First-principles data

[PBEsol+U] MnGa2Se4 (space group I-4), Ge substituting for Ga (site 2 of 2), 25% Ge (remark: doubtful: the moment doesn't fit the electron count, so bands are partly filled on this k-mesh): net spin magnetisation per cell = 9.662 Bohr magnetons, maximum site-projected spin moment = 4.499 Bohr magnetons